DFT results

Crystal; Space group; System; Method; Shortest Cd–O bond length, q = 0 [angstrom]; Cadmium displacement from the lattice site in the 0 charge state [angstrom]; Shortest Cd–O bond length, q = -1 [angstrom]; Cadmium displacement from the lattice site in the -1 charge state [angstrom]
YAG (Y3Al5O12); Ia-3d; Cd on Y's site; DD-RSH-CAM; 2.26; 0.13; 2.33; 0.00